First-principles data

Task: estimate the r2SCAN meta-GGA result for a Ga substitutional on Al (Ga_Al) in tetragonal Sc2ZnAl2 (space group #127) (on 1 of 16 sublattice sites).
Answer: density of states within about 0.4 eV of the Fermi level 0.472 states/eV per atom